Computed values

When the boron interstitial (Bᵢ) in FeSi-type ruthenium monosilicide (P2₁3) (atoms exchanged with reservoirs of the pure elements) is calculated with rev-vdW-DF2 with HSE06 band edges (remark: an unsure finite-size correction; a lower state may be missing; not checked against measurements), the defect formation energy with EF halfway between the VBM and CBM is 2.54 eV and the q minimizing the formation energy E_f(q) at EF = Eg/2 above the VBM is 3 e. When sulfur replacing antimony (SSb) in zinc-blende gallium antimonide (atoms exchanged with reservoirs of the pure elements) is calculated with HSE06 hybrid DFT (remark: an unsure finite-size correction; not checked against measurements), the defect formation energy with EF halfway between the VBM and CBM is 0.09 eV, the q minimizing the formation energy E_f(q) at EF = Eg/2 above the VBM is 1 e and the formation energy at the VBM for charge state +1 is -0.34 eV. When Si on Te's site in ZnTe (F-43m) (with the pure elements as reservoirs) is calculated with r²SCAN+rVV10 with HSE06 band edges (remark: not checked against measurements), the defect formation energy with EF halfway between the VBM and CBM is 2.86 eV and the q minimizing the formation energy E_f(q) at EF = Eg/2 above the VBM is -2 e. We ran rev-vdW-DF2 with HSE06 band edges on interstitial Cl in α-SnO (P4/nmm) (with the pure elements as reservoirs) (remark: an unsure finite-size correction; a lower state may be missing; not converged with the cell's size; not checked against measurements) and found that its defect formation energy with EF halfway between the VBM and CBM is 0.57 eV and its q minimizing the formation energy E_f(q) at EF = Eg/2 above the VBM is 1 e. We ran r²SCAN with HSE06 band edges on arsenic replacing carbon (AsC) in silicon carbodiimide nitride (Aea2) (atoms exchanged with reservoirs of the pure elements) (remark: not converged with the cell's size; not checked against measurements) and found that its defect formation energy with EF halfway between the VBM and CBM is 2.10 eV and its q minimizing the formation energy E_f(q) at EF = Eg/2 above the VBM is -1 e. We ran rev-vdW-DF2 with HSE06 band edges on phosphorus replacing oxygen (PO) in cubic yttrium oxide (atoms exchanged with reservoirs of the pure elements) (remark: not checked against measurements) and found that its defect formation energy with EF halfway between the VBM and CBM is 6.68 eV and its q minimizing the formation energy E_f(q) at EF = Eg/2 above the VBM is 1 e. When rhenium replacing tantalum (ReTa) in B-tantalum pentoxide (under the most favourable growth conditions for the dopant, Δμ_Re = -0.71 eV and Δμ_Ta = -5.53 eV relative to the elemental phases) is calculated with r²SCAN with HSE06 band edges (remark: not checked against measurements), the defect formation energy with EF halfway between the VBM and CBM is 0.21 eV. When aluminum replacing boron (AlB) in zinc-blende boron phosphide (atoms exchanged with reservoirs of the pure elements) is calculated with rev-vdW-DF2 with HSE06 band edges (remark: not checked against measurements), the defect formation energy with EF halfway between the VBM and CBM is 2.07 eV and the q minimizing the formation energy E_f(q) at EF = Eg/2 above the VBM is 0.00 e. When boron replacing oxygen (BO) in rutile tin dioxide (P4₂/mnm) (atoms exchanged with reservoirs of the pure elements) is calculated with r²SCAN with HSE06 band edges (remark: an unsure finite-size correction; not checked against measurements), the defect formation energy with EF halfway between the VBM and CBM is 0.27 eV and the q minimizing the formation energy E_f(q) at EF = Eg/2 above the VBM is 5 e. We ran HSE06 hybrid DFT on sulfur replacing selenium (SSe) in 2H-molybdenum diselenide (P6₃/mmc) (atoms exchanged with reservoirs of the pure elements) (remark: not checked against measurements) and found that its defect formation energy with EF halfway between the VBM and CBM is -0.28 eV, its q minimizing the formation energy E_f(q) at EF = Eg/2 above the VBM is 0.00 e and its formation energy at the VBM for charge state 0 is -0.28 eV. We ran HSE06 hybrid DFT on copper replacing gallium (CuGa) in 3C-gallium phosphide (atoms exchanged with reservoirs of the pure elements) (remark: not checked against measurements) and found that its defect formation energy with EF halfway between the VBM and CBM is 1.57 eV, its q minimizing the formation energy E_f(q) at EF = Eg/2 above the VBM is -2 e, its formation energy at the VBM for charge state 0 is 2.60 eV, its formation energy at the VBM for charge state -1 is 2.94 eV and its formation energy at the VBM for charge state -2 is 3.83 eV. We ran r²SCAN with HSE06 band edges on scandium replacing indium (ScIn) in cubic indium oxide (at the 24d position, 6 × O at ⟨d⟩ = 2.19 Å, all Δμ = 0 relative to the elements) (remark: not checked against measurements) and found that its defect formation energy with EF halfway between the VBM and CBM is -4.79 eV and its q minimizing the formation energy E_f(q) at EF = Eg/2 above the VBM is 0.00 e. We ran rev-vdW-DF2 with HSE06 band edges on lithium replacing gallium (LiGa) in CuAu-ordered AlGaAs₂ (P4̄m2) (ordered alloy, chemical potentials referenced to the elemental phases) (remark: not checked against measurements) and found that its defect formation energy with EF halfway between the VBM and CBM is 0.60 eV and its q minimizing the formation energy E_f(q) at EF = Eg/2 above the VBM is -2 e. We ran r²SCAN with HSE06 band edges on the carbon interstitial (Cᵢ) in cubic strontium titanate (atoms exchanged with reservoirs of the pure elements) (remark: the perfect host is probably unstable at 0 K; a lower state may be missing; not checked against measurements) and found that its defect formation energy with EF halfway between the VBM and CBM is 0.61 eV and its q minimizing the formation energy E_f(q) at EF = Eg/2 above the VBM is 4 e. When the tungsten interstitial (Wᵢ) in wurtzite cadmium selenide (P6₃mc) (atoms exchanged with reservoirs of the pure elements) is calculated with r²SCAN+rVV10 with HSE06 band edges (remark: a lower state may be missing; an unsure finite-size correction; not checked against measurements), the defect formation energy with EF halfway between the VBM and CBM is 4.02 eV and the q minimizing the formation energy E_f(q) at EF = Eg/2 above the VBM is 3 e. When the tantalum interstitial (Taᵢ) in baddeleyite-type hafnium oxide (atoms exchanged with reservoirs of the pure elements) is calculated with r²SCAN with HSE06 band edges (remark: a lower state may be missing; an unsure finite-size correction; not checked against measurements), the defect formation energy with EF halfway between the VBM and CBM is 3.09 eV and the q minimizing the formation energy E_f(q) at EF = Eg/2 above the VBM is 4 e. When rhodium replacing silicon (RhSi) in GeSi₃ (P4̄m2) (chemically ordered alloy, 1c lattice site, 4-fold coordinated by Si at an average of 2.36 Å, atoms exchanged with the pure elemental phases) is calculated with HSE06 hybrid DFT (remark: a hybrid suits this metal reservoir poorly; not checked against measurements), the defect formation energy with EF halfway between the VBM and CBM is 0.38 eV, the q minimizing the formation energy E_f(q) at EF = Eg/2 above the VBM is 0.00 e, the formation energy at the VBM for charge state +1 is -0.05 eV, the formation energy at the VBM for charge state 0 is 0.38 eV and the formation energy at the VBM for charge state -1 is 1.05 eV. When zirconium replacing carbon (ZrC) in 4H-silicon carbide (Wyckoff 2a site with 4 Si neighbours, mean distance 1.89 Å, chemical potentials set to the elemental phases) is calculated with rev-vdW-DF2 with HSE06 band edges (remark: not converged with the cell's size; not checked against measurements), the defect formation energy with EF halfway between the VBM and CBM is 8.42 eV and the q minimizing the formation energy E_f(q) at EF = Eg/2 above the VBM is 2 e. When interstitial Zn in YAG (Y3Al5O12) (Ia-3d) (with the pure elements as reservoirs) is calculated with rev-vdW-DF2 with HSE06 band edges (remark: a lower state may be missing; not checked against measurements), the defect formation energy with EF halfway between the VBM and CBM is 3.33 eV and the q minimizing the formation energy E_f(q) at EF = Eg/2 above the VBM is 2 e. When chlorine replacing oxygen (ClO) in rutile germanium dioxide (P4₂/mnm) (atoms exchanged with reservoirs of the pure elements) is calculated with rev-vdW-DF2 with HSE06 band edges (remark: not converged with the cell's size; not checked against measurements), the defect formation energy with EF halfway between the VBM and CBM is 4.18 eV and the q minimizing the formation energy E_f(q) at EF = Eg/2 above the VBM is 1 e. We ran HSE06 hybrid DFT on Co on Al's site in alpha-Al2O3 (R-3c) (with the pure elements as reservoirs) (remark: a hybrid suits this metal reservoir poorly; not checked against measurements) and found that its defect formation energy with EF halfway between the VBM and CBM is 3.85 eV, its q minimizing the formation energy E_f(q) at EF = Eg/2 above the VBM is -1 e, its formation energy at the VBM for charge state +1 is 3.57 eV, its formation energy at the VBM for charge state 0 is 4.68 eV, its formation energy at the VBM for charge state -1 is 7.91 eV and its formation energy at the VBM for charge state -2 is 14.75 eV. We ran HSE06 hybrid DFT on interstitial Na in anatase TiO2 (I41/amd) (with the pure elements as reservoirs) (remark: a lower state may be missing; not checked against measurements) and found that its defect formation energy with EF halfway between the VBM and CBM is -1.50 eV, its q minimizing the formation energy E_f(q) at EF = Eg/2 above the VBM is 1 e and its formation energy at the VBM for charge state +1 is -3.34 eV. When interstitial Ni in zinc-blende GaAs (F-43m) (with the pure elements as reservoirs) is calculated with r²SCAN with HSE06 band edges (remark: a lower state may be missing; not checked against measurements), the defect formation energy with EF halfway between the VBM and CBM is 1.64 eV and the q minimizing the formation energy E_f(q) at EF = Eg/2 above the VBM is 0.00 e. We ran r²SCAN with HSE06 band edges on the zinc interstitial (Znᵢ) in α-quartz silica (P3₂21) (atoms exchanged with reservoirs of the pure elements) (remark: a lower state may be missing; an unsure finite-size correction; not checked against measurements) and found that its defect formation energy with EF halfway between the VBM and CBM is 2.59 eV and its q minimizing the formation energy E_f(q) at EF = Eg/2 above the VBM is 2 e.